Relaxed structures from a DFT study of the reaction (CH3)2NNH2* → N(CH3)2* + NH2* on Rh(111) precovered with 7.9 NH per nm²

They can include metastable forms and reference structures, such as a clean host or a free molecule. Learned potentials proposed many of the starting structures, and made any amorphous part.

A slab (H8N8Rh64), relaxed in rev-vdW-DF2 with the first 32 atoms held:
80
Lattice="10.7803 0 0 -5.3901 9.336 0 0 0 25" pbc="T T F"
Rh 0 1.556 6
Rh 2.695 1.556 6
Rh 5.39 1.556 6
Rh 8.085 1.556 6
Rh -1.347 3.89 6
Rh 1.347 3.89 6
Rh 4.043 3.89 6
Rh 6.738 3.89 6
Rh -2.695 6.224 6
Rh 0 6.224 6
Rh 2.695 6.224 6
Rh 5.39 6.224 6
Rh -4.043 8.558 6
Rh -1.348 8.558 6
Rh 1.348 8.558 6
Rh 4.043 8.558 6
Rh 1.347 0.778 8.2
Rh 4.043 0.778 8.2
Rh 6.738 0.778 8.2
Rh 9.433 0.778 8.2
Rh 0 3.112 8.2
Rh 2.695 3.112 8.2
Rh 5.39 3.112 8.2
Rh 8.085 3.112 8.2
Rh -1.347 5.446 8.2
Rh 1.347 5.446 8.2
Rh 4.043 5.446 8.2
Rh 6.738 5.446 8.2
Rh -2.695 7.78 8.2
Rh 0 7.78 8.2
Rh 2.695 7.78 8.2
Rh 5.39 7.78 8.2
Rh 4.035 7.003 10.321
Rh 0.007 0.005 10.377
Rh 5.38 0 10.379
Rh 8.076 0.004 10.378
Rh -1.344 2.339 10.361
Rh 1.347 2.334 10.361
Rh 4.051 2.323 10.371
Rh 6.741 2.338 10.388
Rh -2.679 4.667 10.384
Rh -0.013 4.668 10.374
Rh 2.687 4.665 10.356
Rh 5.399 4.671 10.366
Rh -4.032 7.002 10.361
Rh -1.348 7.002 10.403
Rh 1.336 7.015 10.372
Rh -2.701 9.328 10.413
Rh 4.05 3.947 12.543
Rh 2.699 6.206 12.509
Rh 4.024 8.518 12.538
Rh 0.06 1.555 12.551
Rh 2.656 1.619 12.576
Rh 8.138 1.563 12.611
Rh 1.424 3.869 12.571
Rh 6.682 3.935 12.562
Rh 0.046 6.19 12.637
Rh 5.309 6.2 12.6
Rh 5.396 1.649 12.73
Rh -2.716 6.204 12.673
Rh 1.409 8.573 12.712
Rh -4.134 8.566 12.768
Rh -1.367 8.597 12.927
Rh -1.341 3.886 12.986
N 6.818 0.851 13.866
N 3.938 1.01 13.914
N 9.543 2.105 13.902
N 0.255 4.694 13.908
N 7.859 4.692 13.933
N -2.801 7.715 13.928
N 0.122 7.683 13.902
N 5.202 7.707 13.877
H 6.838 0.843 14.894
H 3.9 1.098 14.937
H 9.536 1.948 14.919
H 0.398 4.769 14.924
H 7.713 4.763 14.949
H 0.201 7.606 14.925
H 5.158 7.679 14.902
H -2.868 7.641 14.953
